Simulation summary

## Si₂N dangling-bond center near the Si(001)–Si₃N₄ interface after H addition, depth in a-Si₃N₄ = 4.4 Å, relative to interface 1
r2SCAN results
remark: one site in one model; a lower structure may be missing; not checked against measurements
binding energy (positive if bound) relative to interstitial H 4.3 Å into the amorphous Si3N4 (Fermi level at the VBM of Si): 1.61 eV
binding energy (positive if bound) relative to interstitial H 4.3 Å into the amorphous Si3N4 (Fermi level at mid-gap of Si): 1.61 eV
binding energy (positive if bound) relative to interstitial H 4.3 Å into the amorphous Si3N4 (Fermi level at the CBM of Si): 1.61 eV